Calculated properties

At the r2SCAN+rVV10 level, amorphous Sn70Zn30 oxide (remark: a learned potential made the glass) shows an average Born dynamical charge of oxygen of -2.07 e, an average Born dynamical charge of tin of 4.07 e and an average Born dynamical charge of zinc of 2.22 e.